Computed values

HgB4O7 [Pmn21] (at 600 K) was studied in r²SCAN, where its median free path (heat carriers) equals 2.6 nm, its median speed (heat carriers) equals 2.7 km/s and its median lifetime (heat carriers) equals 0.87 ps.
Within r²SCAN, Ca3Hf2ZrN6 [C2/m] (at 300 K) is found to have a median free path (heat carriers) of 44 nm, a median speed (heat carriers) of 3.7 km/s and a median lifetime (heat carriers) of 11 ps.
RhSbS3 [Pnma] (at 300 K) was studied in r²SCAN, where its median free path (heat carriers) equals 23 nm, its median speed (heat carriers) equals 2.2 km/s and its median lifetime (heat carriers) equals 13 ps.
Within r²SCAN, Ca3ZnGe5O14 [P321, #150] (at 300 K) is found to have a median free path (heat carriers) of 2.8 nm, a median speed (heat carriers) of 2.0 km/s and a median lifetime (heat carriers) of 1.4 ps.
Within r2SCAN+rVV10, LaEuI4 [C2/c, #15] (at 600 K) is found to have a median free path (heat carriers) of 6.3 nm, a median speed (heat carriers) of 1.5 km/s and a median lifetime (heat carriers) of 3.7 ps.
MnPt3O6 [Cmmm, #65] (at 300 K) was studied in r2SCAN+U, where its median free path (heat carriers) equals 140 nm, its median speed (heat carriers) equals 2.9 km/s and its median lifetime (heat carriers) equals 38 ps.
Within r²SCAN, CuCdGaS3 [Cm] (at 300 K) is found to have a median free path (heat carriers) of 120 nm, a median speed (heat carriers) of 2.4 km/s and a median lifetime (heat carriers) of 46 ps.
KGe3As3 [Pnma, #62] (at 300 K) was studied in r2SCAN+rVV10, where its median free path (heat carriers) equals 22 nm, its median speed (heat carriers) equals 1.7 km/s and its median lifetime (heat carriers) equals 11 ps.
scandium vanadate [Cmcm, #63] (at 600 K) was studied in r²SCAN, where its median free path (heat carriers) equals 12 nm, its median speed (heat carriers) equals 3.4 km/s and its median lifetime (heat carriers) equals 3.5 ps.
Within r2SCAN+rVV10, Bi3Se4 [R-3m] (at 300 K) is found to have a median free path (heat carriers) of 9.3 nm, a median speed (heat carriers) of 1.3 km/s and a median lifetime (heat carriers) of 6.1 ps.
Within r²SCAN, BaAu2O4 [I41/a, #88] (at 300 K) is found to have a median free path (heat carriers) of 85 nm, a median speed (heat carriers) of 2.1 km/s and a median lifetime (heat carriers) of 34 ps.
Hf2N2Se [P-3m1, #164] (at 600 K) was studied in r²SCAN, where its median free path (heat carriers) equals 15 nm, its median speed (heat carriers) equals 2.3 km/s and its median lifetime (heat carriers) equals 6.8 ps.
Within r²SCAN, SrIn2O4 [Fd-3m] (at 300 K) is found to have a median free path (heat carriers) of 83 nm, a median speed (heat carriers) of 2.8 km/s and a median lifetime (heat carriers) of 23 ps.
Within r²SCAN, TiSnGeO6 [P-31c, #163] (at 600 K) is found to have a median free path (heat carriers) of 32 nm, a median speed (heat carriers) of 4.1 km/s and a median lifetime (heat carriers) of 6.1 ps.
L12 TiPt3 [Pm-3m, #221] (at 300 K) was studied in r²SCAN, where its median free path (heat carriers) equals 9.3 nm, its median speed (heat carriers) equals 2.0 km/s and its median lifetime (heat carriers) equals 5.6 ps.
Within r2SCAN+rVV10, Tl2B2Se7 [C2/c] (at 600 K) is found to have a median free path (heat carriers) of 6.6 nm, a median speed (heat carriers) of 1.3 km/s and a median lifetime (heat carriers) of 5.2 ps.